## KMg$_{4}$Sb$_{3}$ (R$\bar{3}$m, #166)
DFT-HSE06 results
calculated lowest direct bandgap: 1.354 eV
reciprocal of the direction-averaged inverse hole effective mass: 0.293 m0

## NbNO2F6 (C2/m), at 1 GPa
r2SCAN+D3(BJ) results
calculated lowest direct bandgap: 4.288 eV

## CuBSSe (Cc, #9), +0.8% biaxial strain in the (100) plane
DFT (LDA) results
calculated lowest direct bandgap: 1.315 eV

## corundum-type Mg$_{4}$Ta$_{2}$O$_{9}$, +1% biaxial strain in the (11-20) plane
r2SCAN0 results
calculated lowest direct bandgap: 7.030 eV

## Sn2SeTe, sheet
LAK results
remark: doubtful: it relaxed to a cell whose proportions differ from the given one's by over 8%
calculated lowest direct bandgap: 1.682 eV

## CsPb$_{2}$F$_{5}$ (I4/mmm, #139)
DD-r2SCANH results
calculated lowest direct bandgap: 6.266 eV

## Pb$_{3}$CdSe$_{4}$ (P4/mmm, #123), +2% biaxial strain in the (100) plane
DFT-HSE06 results
calculated lowest direct bandgap: 0.883 eV

## C10H6Br6N2O2 (P-1)
DD-PBE0 results
calculated lowest direct bandgap: 4.153 eV